According to HSE06-D3(BJ)//r2SCAN+rVV10, the reaction O-BCl2* + H → O-BCl* + HCl (ligand's removal by a hydrogen atom; following O-H* + BCl3 → O-BCl2* + HCl; the grafted B is bonded to one O of the surface) on hydroxylated α-cristobalite SiO2(101) with 4.9 single silanols per nm² (1.63 nm² cell) (remark: not checked against measurements) has an activation barrier (from the adsorbed state) of 0.96 eV, a transition-state energy (relative to the separated reactants) of 0.91 eV, a reverse barrier (from the adsorbed products) of 0.63 eV and an overall barrier (largest rise from any state to a later one, desorption included) of 0.96 eV.